{"compound": "reaction Ir(CH2CHCHCH2)(Cp)* → Ir(cyclo[CCHCHCHCH])(CH2CHCHCH2)* + H* on Ir(111) precovered with 5.6 NH per nm²", "system": "periodic surface cell of 1.61 square nanometres", "method": "r2SCAN+rVV10//rev-vdW-DF2", "remark": "the same calculation in rev-vdW-DF2 missed its lab check on clean surfaces' barriers; the layer has a lower arrangement that the search missed; counts from the reactant's rearranged layer; the top may be too high, as its layer is in a higher form than the reactant's; the search may have missed a lower arrangement of the layer; any barrier to entering the layer is left out", "apparent activation barrier, referenced to the gas-phase reactant [eV]": -0.57}
{"compound": "elementary step CH3OH* → CH3* + OH* over Mo(110) in the presence of 3.6 preadsorbed PF3 species per nm²", "system": "periodic surface cell of 1.12 square nanometres", "method": "optB88-vdW//rev-vdW-DF2", "remark": "the same calculation in rev-vdW-DF2 missed its lab check on clean surfaces' barriers; any barrier to entering the layer is left out", "apparent activation barrier, referenced to the gas-phase reactant [eV]": -0.18}